Simulation summary

Task: estimate the LDA result for AuCd2AlSe4 (gold cadmium aluminum selenide) (space group I-42m, no. 121).
Answer: formation energy -0.49 eV/atom

Task: estimate the PBEsol+SOC result for HfNbC2 (space group R3m).
Answer: density of states within about 0.2 eV of the Fermi level 0.511 states/eV per atom and mean Fermi velocity 3.023 10⁵ m/s

Task: estimate the LDA result for rock salt sodium bromide.
Answer: bulk modulus 27 GPa
As measured, it has a bulk modulus of 20.3 GPa (piston volume).

Q: What does SevenNet-0 (machine-learned potential) give for Pb6CdSe7 (lead cadmium selenide) (space group I4/mmm, no. 139)?
A: The lowest optical phonon at the zone centre (negative if imaginary) is -44.87 cm⁻¹.

Q: What does BLYP give for BaZrIr (space group P4/nmm) (remark: doubtful: it relaxed to a cell whose proportions differ from the given one's by over 8%)?
A: The density of states within about 0.2 eV of the Fermi level is 0.959 states/eV per atom.

Q: What does HSE06@PBE give for rock salt barium telluride (space group Fm-3m, no. 225) ((110) biaxial strain, ε = +1.5%)?
A: The theoretical smallest direct gap is 2.541 eV.

Task: estimate the PBEsol result for Y2OH4 (space group R-3m, no. 166).
Answer: formation energy -1.33 eV/atom

Task: estimate the LDA result for GaAl4Sb2N3 (space group C2, no. 5).
Answer: density of states within about 0.2 eV of the Fermi level 0.237 states/eV per atom